FeCsO2 (space group Ima2, #46), transition: Néel; r²SCAN linear response, mean field; Néel temperature in the mean-field approximation (linear response) 1638 K
TbCu3Fe4O12 (space group Im-3); r²SCAN linear response, mean field; Néel temperature in the mean-field approximation (linear response) 836 K
NiSr2O2Br2 (space group I4/mmm, #139); r²SCAN linear response, mean field; Néel temperature in the mean-field approximation (linear response) 385 K
FeLi2N2 (space group Ibam, #72); r²SCAN linear response, mean field; Néel temperature in the mean-field approximation (linear response) 1906 K
CrMnKTe2 (space group P42/mmc, #131), transition: Néel; PBE+U linear response, mean field; Néel temperature in the mean-field approximation (linear response) 872 K
CoBaON (space group P31, #144); r²SCAN linear response, mean field; Néel temperature in the mean-field approximation (linear response) 2021 K
MnBa2TeO6 (space group Fm-3m, #225), transition: Néel; r²SCAN linear response, mean field; Néel temperature in the mean-field approximation (linear response) 110 K
Ba3TiTc2O9 (space group P-3m1); r²SCAN linear response, mean field; Néel temperature in the mean-field approximation (linear response) 861 K
NiTcO3 (space group P-31c), transition: Néel; r²SCAN linear response, mean field; Néel temperature in the mean-field approximation (linear response) 1240 K
NiSr2TeO6 (space group I4/m, #87), transition: Néel; r²SCAN linear response, mean field; Néel temperature in the mean-field approximation (linear response) 96 K
PdNiK2F6 (space group P4/m, #83), transition: Néel; PBE+U linear response, mean field; Néel temperature in the mean-field approximation (linear response) 589 K
CoCaBaN2 (space group C2/m, #12); r²SCAN linear response, mean field; Néel temperature in the mean-field approximation (linear response) 668 K